With PET-OMat-S (machine-learned potential), we obtain for AuAg4 in I4/m a formation energy of -0.05 eV atom⁻¹.

With AM05, we obtain for Cu5In in P-62m a formation energy of 0.03 eV atom⁻¹.

Calculations on LaRu2In2C in P4/mmm with DFT-PBEsol yield a formation energy of -0.17 eV atom⁻¹.

With BEEF-vdW, we obtain for Pb3MgPtTe5 in R3m a formation energy of -0.36 eV atom⁻¹.

Calculations on AgInS2 in Pmn2_1 with DFT-PBEsol yield a formation energy of -0.37 eV atom⁻¹.

With DFT-PBEsol, we obtain for AlZn2SbSO5 in P1 a formation energy of -1.54 eV atom⁻¹.

With DFT (r2SCAN), we obtain for MgZnGe2As4 in I-4 a formation energy of -0.29 eV atom⁻¹.

Calculations on Ti2V3Mn in R-3m with MACE-MPA-0 (machine-learned potential) yield a formation energy of -0.13 eV atom⁻¹.

Calculations on Ca3Zn5O8 in P3m1 with SOGGA yield a formation energy of -1.86 eV atom⁻¹.

Calculations on RuPSe in P2_1/c with DFT-PBEsol yield a formation energy of -0.53 eV atom⁻¹.

Calculations on LiCuP2 in C2/m with DFT-PBEsol yield a formation energy of -0.16 eV atom⁻¹.

Calculations on BaCu2Sn in R-3m with rev-vdW-DF2 yield a formation energy of -0.21 eV atom⁻¹.